Calculated properties

4H-SiC, Sc_{Si}-V_{C} pair, 4H polytype, charge 0, spin 1/2, on the hexagonal site of C and the quasi-cubic site of Si, about Cs symmetry, nucleus: Si with 4 C at 1.88 to 1.89 Å, 3.01 Å from the atom with the most spin, mean of 2 alike by DD-PBE0 on HSE06 geometries (remark: the isotropic part lacks core polarization) → isotropic hyperfine interaction with the ²⁹Si nucleus -15.8 MHz, ²⁹Si dipolar hyperfine coupling T (A∥ = a_iso + 2T) -1.76 MHz
β-Si₃N₄, Bi_{Si}, charge -2, spin 1/2, about Cs symmetry, nucleus: Si with 4 N at 1.67 to 1.77 Å, 2.92 Å from the atom with the most spin, mean of 2 alike by HSE06 (remark: the isotropic part lacks core polarization) → isotropic hyperfine interaction with the ²⁹Si nucleus -10.8 MHz, ²⁹Si dipolar hyperfine coupling T (A∥ = a_iso + 2T) -0.74 MHz
diamond cubic Si (#227), S_{Si}-Niᵢ pair, charge +1, spin 1/2, about C1 symmetry, nucleus: Si with 4 Si at 2.34 to 2.36 Å, 7.01 Å from the atom with the most spin by DD-PBE0 on HSE06 geometries (remark: the isotropic part lacks core polarization) → isotropic hyperfine interaction with the ²⁹Si nucleus -14.9 MHz, ²⁹Si dipolar hyperfine coupling T (A∥ = a_iso + 2T) -0.71 MHz